Computed values

YAuRu2O6 in Cmcm, #63
functional: DFT (r2SCAN)
enthalpy of formation: -1.60 eV per atom

Sr2AgF7 in I4/mcm, #140
functional: DFT (r2SCAN)
enthalpy of formation: -2.93 eV per atom

Hf8C2N3 in C2/m, #12
functional: DFT (r2SCAN)
enthalpy of formation: -1.21 eV per atom

MgW3CN4 in R3m
functional: DFT (r2SCAN)
enthalpy of formation: -0.64 eV per atom

Li5In2VS8 in P-42m
functional: hybrid DFT (HSE06)
density: 2.74 g/cm3
ΔE vs. competing phases: 57 meV per atom

Mg2Sc2O5 in P2/m
functional: DFT (r2SCAN)
enthalpy of formation: -3.40 eV per atom

Mg3AgSb3 in Cm, #8
functional: r²SCAN+rVV10
atomic volume: 25.0 Å3/atom

lanthanum rhodium oxide in Pnma, #62
functional: G0W0 with the Bethe-Salpeter equation (from r²SCAN)
computed optical band gap (G0W0-BSE): 1.48 eV
lowest direct excitonic transition energy from G₀W₀ and the Bethe–Salpeter equation: 1.48 eV
computed excitonic binding energy entering the optical bandgap: 0.16 eV
expt.: band gap = 1.6 eV (perovskite, approximate value)

Fe8Rh3Pd in I4/mmm, #139
functional: DFT (r2SCAN)
enthalpy of formation: -0.14 eV per atom

CaMn3Si2 in P6/mmm, #191
functional: DFT (r2SCAN)
K0: 81 GPa

Mg2TiNbO5N in P1
functional: DFT (r2SCAN)
magnetization M: 0.00 μB per atom

Zr4MnBi2 in I4/mcm, #140, double counting: fixed, bands: pbesol, kelvin: 600
functional: PBEsol+DMFT at 600 K with a fixed double counting
share of the density of states projected onto magnetic ions at the poorer gap edge in dynamical mean-field theory (0 if there is no gap or a wide band sets it): 0.00 %

Fe3VO6 in Pna21
functional: DFT (r2SCAN)
atomic volume: 10.5 Å3/atom

MgSb2SiTe6 in R-3m, #166
functional: r²SCAN+rVV10
enthalpy of formation: -0.20 eV per atom

Rh2Al2Bi in P3m1
functional: r²SCAN+rVV10
magnetization M: 0.00 μB per atom

In3C2F in P3, #143
functional: DFT (r2SCAN)
magnetization M: 0.00 μB per atom

MnGeTeO6 in P312
functional: r²SCAN+U+rVV10
magnetization M: 0.00 μB per atom

GeV2O4 in Fd-3m, #227
functional: r²SCAN+U
density: 5.29 g/cm3
ΔE vs. competing phases: 76 meV per atom

Mg3SbP in C2/m, #12
functional: r²SCAN+rVV10
density: 3.01 g/cm3
ΔE vs. competing phases: 14 meV per atom
atomisation energy per atom: 3.00 eV per atom

ordered In0.5Ga0.5VO3 in P-3m1, #164
functional: r²SCAN+U
atomic volume: 11.3 Å3/atom

NaCrF6 in R-3, #148
functional: r²SCAN+U
density: 2.88 g/cm3
ΔE vs. competing phases: -30 meV per atom

Zr3Se7 in C2/m
functional: r²SCAN+rVV10
atomic volume: 26.1 Å3/atom

AgMn(SeO4)2 in P-1, #2
functional: hybrid DFT (HSE06)
atomic volume: 14.4 Å3/atom

Cu3CdAs4 in I-42m, #121, compare: mixture
functional: RPBE
DFT-RPBE band gap energy Eg: 0.00 eV